r2SCAN on r2SCAN+rVV10 geometries gives a freestanding (001)-oriented Hf0.5Zr0.5O2 thin film 6 cation layers thick, cut from the ferroelectric orthorhombic Pca2_1 phase (polar axis ∥ c, Hf–Zr alternating planes, +1.5% biaxial strain, 1(OH⁻ on +P face + H⁺ on −P face) per 27 Å²) (remark: not checked against measurements; rough, as the bare film leaves this phase) a reaction energy relative to the bare film per pair of charges added to the surfaces, with uptake of H2O (negative if favorable) of -0.930 eV.